First-principles data

| compound | symmetry | method | remark | B/G ratio | P-wave velocity V_P [km s⁻¹] | shear sound velocity [km s⁻¹] | average speed of sound [km s⁻¹] | T_D [K] | κ_L,min [W/m-K] |
|---|---|---|---|---|---|---|---|---|---|
| HfCuZn | No. 189 | DFT-r2SCAN | metallic, and in good metals electrons carry most of the heat | 2.14 | 4.57 | 2.45 | 2.74 | 326 | 0.84 |
| LiNb10O18 | No. 14 | DFT-r2SCAN | metallic, and in good metals electrons carry most of the heat | 2.02 | 7.06 | 3.86 | 4.30 | 555 | 1.5 |
| TiVCo | No. 63 | DFT-r2SCAN | metallic, and in good metals electrons carry most of the heat | 2.16 | 6.47 | 3.46 | 3.87 | 486 | 1.3 |
| ZrIrPtCu | Pmmm | DFT-r2SCAN | metallic, and in good metals electrons carry most of the heat | 2.39 | 4.83 | 2.50 | 2.80 | 336 | 0.89 |
| RbLiHfS3 | No. 63 | DFT-r2SCAN | - | 1.39 | 4.14 | 2.51 | 2.77 | 291 | 0.63 |
| ordered LaPd2In0.5Al0.5 | No. 164 | DFT-r2SCAN | metallic, and in good metals electrons carry most of the heat | 2.82 | 3.98 | 1.95 | 2.19 | 235 | 0.57 |
| BaAg2Te2 | No. 2 | r²SCAN+rVV10 | - | 2.68 | 2.99 | 1.49 | 1.67 | 159 | 0.34 |
| Nd2O2(CN2) | P-3m1 | DFT-r2SCAN | - | 5.04 | 5.21 | 2.06 | 2.34 | 278 | 0.83 |
| Sr2(CN2)Cl2 | No. 12 | DFT-r2SCAN | - | 2.45 | 4.73 | 2.43 | 2.72 | 293 | 0.70 |
| YMgPd2 | No. 225 | DFT-r2SCAN | metallic, and in good metals electrons carry most of the heat | 3.80 | 4.26 | 1.88 | 2.12 | 237 | 0.63 |
| HfMnPt6 | No. 123 | DFT-r2SCAN | metallic, and in good metals electrons carry most of the heat | 2.43 | 4.42 | 2.28 | 2.55 | 304 | 0.80 |
| ordered LaAs0.25P0.75 | No. 65 | r²SCAN+rVV10 | - | 1.61 | 5.12 | 2.98 | 3.31 | 324 | 0.67 |